Simulation summary

Within r²SCAN+rVV10 shifted to the HSE06 gap, Rb3Ag2Cl5 [Immm] is found to have a n (E ∥ a, λ = 589 nm) of 1.74, a refractive index n along [010] at λ = 589 nm of 1.79 and an index of refraction along c at a wavelength of 589 nm of 1.78.
Within r²SCAN+U shifted to the HSE06 gap, CrMg₂SbO₆ [P2₁/m, monoclinic] is found to have a refractive index for 589 nm light polarised at an angle of 37° to the a-axis of 1.96, a RI at 589 nm (37° from the c axis) of 1.97 and a refractive index n along [010] at λ = 589 nm of 2.01.